First-principles data

Task: estimate the PBE+D3(BJ) result for In2SeS (P-6m2).
Answer: hole conductivity effective mass (directional harmonic mean) 0.178 m0, G_Hill 15.09 GPa, Hill-averaged Young's modulus 38.48 GPa, elastic stiffness coefficient c11 68.01 GPa and elastic stiffness coefficient c12 22.94 GPa

Q: What does DFT (PBE) give for CaFCl (P4/nmm) (+1.5% (001) biaxial strain) (remark: doubtful)?
A: The hole conductivity effective mass (directional harmonic mean) is 1.645 m0.

Task: estimate the GLLB-SC result for CuPt-ordered GaInP2 (ε_[0001] = +1.5%, uniaxial).
Answer: hole conductivity effective mass (directional harmonic mean) 0.216 m0

Task: estimate the DFT (PBEsol) result for CdZnS2 (P-4m2) (at 1.5 GPa).
Answer: hole conductivity effective mass (directional harmonic mean) 0.317 m0